Simulation summary

[DFT (LDA)] Nb3Cl8, sheet, on the lattice of Nb3Br8: E_vac − EF = 4.7 eV
[DFT-PBEsol] HfVSe4, sheet, -1% uniaxial strain along a shortest lattice vector: E_vac − EF = 5.3 eV
[DFT-PBE] ordered SnSe0.75S0.25Te, atomically thin sheet, in-plane εxx = εyy = -1% (remark: doubtful): E_vac − EF = 5.3 eV
[DFT-PBEsol] SnZrSe2Te2, atomically thin sheet, in-plane εxx = εyy = +2.4%: E_vac − EF = 5.8 eV
[DFT-PBEsol] AgGaSSe, atomically thin sheet (remark: doubtful): E_vac − EF = 4.8 eV
[DFT-PBEsol] cobalt platinum bromide CoPtBr4, atomically thin sheet: E_vac − EF = 4.9 eV
[DFT-PBEsol] lanthanum iodide LaI2, atomically thin sheet: E_vac − EF = 3.9 eV
[DFT-PBE] rhodium oxide RhO2, atomically thin sheet, in-plane εxx = εyy = +1%: E_vac − EF = 6.9 eV
[DFT (LDA)] NbSe2, sheet, -0.5% biaxial strain in its plane: E_vac − EF = 5.8 eV
[DFT (LDA)] Nb3WS4Se4, sheet, +3% uniaxial strain in its plane, at right angles to a shortest lattice vector (remark: doubtful): E_vac − EF = 5.8 eV
[PBE+D3(BJ)] ordered Sn0.5Ge0.5Bi2Se4, atomically thin sheet (remark: doubtful): E_vac − EF = 5.7 eV
[r²SCAN+rVV10] tungsten rhenium selenide WReSe4, atomically thin sheet, in-plane εxx = εyy = +1.2%: E_vac − EF = 5.0 eV
[DFT-PBEsol] hafnium molybdenum sulfide HfMoS4, atomically thin sheet, fixed TiMoS4 cell: E_vac − EF = 6.1 eV
[DFT-PBEsol] titanium tin selenide TiSnSe4, atomically thin sheet: E_vac − EF = 5.8 eV
[DFT (LDA)] HfTaS2Te2, atomically thin sheet: E_vac − EF = 4.7 eV
[DFT (LDA)] ZrSn2Te6, sheet: E_vac − EF = 5.3 eV
[hybrid DFT (HSE06)] Fe2AsI, sheet, -0.5% uniaxial strain in its plane, at right angles to a shortest lattice vector (remark: doubtful: this k-mesh is coarse for a metal): E_vac − EF = 5.4 eV
[rev-vdW-DF2] GeBiInTe4, atomically thin sheet (remark: doubtful): E_vac − EF = 4.5 eV
[rVV10] ReSeTe, sheet: E_vac − EF = 4.2 eV
[DFT-PBEsol] zirconium tin sulfide Zr3SnS8, atomically thin sheet: E_vac − EF = 6.5 eV
[DFT-PBE] vanadium niobium sulfide VNbS4, atomically thin sheet, uniaxial Δa/a0 = -2%, with a the shortest lattice vector: E_vac − EF = 5.9 eV
[DFT-PBE] MoSeTe, atomically thin sheet, in-plane εxx = εyy = +1.5%: E_vac − EF = 4.6 eV
[DFT-PBE] HfSnS2Se2, atomically thin sheet: E_vac − EF = 6.2 eV
[DFT (LDA)] GeBiSbTe4, sheet, +4.8% biaxial strain in its plane (remark: doubtful): E_vac − EF = 5.7 eV